First-principles data

At the HLE16 level, trigonal AlIn<sub>5</sub>P<sub>6</sub> (P31m, no. 157) shows a m<sub>h</sub>* (harmonic average over directions) of 0.316 mₑ.
At the MACE-MPA-0+D3(BJ) (machine-learned potential) level, LaSeH (P-6m2) shows a ΔE<sub>f</sub> of -1.6 eV per atom.